{"formula": "MnGe₃S₂Se₂", "sg": "Imm2", "case": "biaxial ε∥ = +1.5%, (001) plane", "xc": "DFT (LDA)", "magnetization M [μ_B/atom]": 0.6}